Calculated properties

crystal & symmetry & theory & result \\
\hline
rubidium gold telluride RbAuTe & Pmma & r²SCAN+rVV10 & Au NQCC (absolute value) 553 MHz; max. NQR freq. (Au) 287 MHz \\
Al2AsP & P-4m2 & DFT (r2SCAN) & root mean square atomic displacement (Al, ∥ c, 298 K) 0.086 Å; root-mean-square displacement of aluminum perpendicular to the c axis at 298 K 0.086 Å; root mean square atomic displacement (As, ∥ c, 298 K) 0.080 Å; root-mean-square displacement of arsenic perpendicular to the c axis at 298 K 0.081 Å; root mean square atomic displacement (P, ∥ c, 298 K) 0.081 Å; root-mean-square displacement of phosphorus perpendicular to the c axis at 298 K 0.080 Å \\